{"formula": "decomposition of adsorbed cyclic CH2CH2CH2CH2CH2 into adsorbed cyclic CH2CH2CH2CH2CH plus adsorbed H on θ-CuAl2(101) with Al/Cu termination", "xc": "harmonic transition-state theory on RPBE//rev-vdW-DF2", "remark": "the reactant is unbound in this method, so this means little", "log10(k1/s⁻¹), forward step, T = 200 °C": -4.6, "log10(k1/s⁻¹), forward step, T = 300 °C": -1.7, "log10(k1/s⁻¹), forward step, T = 400 °C": 0.3}
{"formula": "Ir(100) surface reaction cyclo[CH2CH2CH2CHCH2CH2CHCH]* → 1,5-cyclooctadiene* + H*", "case": "cod: 1,5-cyclooctadiene", "xc": "harmonic transition-state theory on r2SCAN+rVV10//rev-vdW-DF2", "remark": "the same calculation in rev-vdW-DF2 missed its lab check on barriers", "log10(k1/s⁻¹), forward step, T = 200 °C": 9.7, "log10(k1/s⁻¹), forward step, T = 300 °C": 10.3, "log10(k1/s⁻¹), forward step, T = 400 °C": 10.8, "300 °C reverse rate constant per site at unit coverages, log10(k/s⁻¹)": 3.3}
{"formula": "the reaction Rh(C2H4)2(acac)* → Rh(C2H4)2* + acac* on Rh(111) precovered with 10.2 Si per nm²", "case": "1.57 nm² cell, acac: acetylacetonate", "xc": "harmonic transition-state theory on rev-vdW-DF2", "remark": "this method missed its lab check on clean surfaces' barriers; the surface itself rearranges; a bond is so stretched that an adsorbate may be little more than its pieces; an adsorbed state may be short-lived; the saddle has no imaginary mode on a rigid slab; may be too fast, as any rise to the separated fragments isn't counted", "log10(k1/s⁻¹), forward step, T = 200 °C": 12.1, "log10(k1/s⁻¹), forward step, T = 300 °C": 12.2, "log10(k1/s⁻¹), forward step, T = 400 °C": 12.3}
{"formula": "the reaction cyclo[C(CHCH)CHCHCHCH]* → cyclo[C(CHC)CHCHCHCH]* + H* on Al-terminated Ni2Al3(10-11)", "xc": "harmonic transition-state theory on rev-vdW-DF2", "remark": "this method missed its lab check on barriers", "log10(k1/s⁻¹), forward step, T = 200 °C": 4.6, "log10(k1/s⁻¹), forward step, T = 300 °C": 6.2, "log10(k1/s⁻¹), forward step, T = 400 °C": 7.3, "300 °C reverse rate constant per site at unit coverages, log10(k/s⁻¹)": 3.2}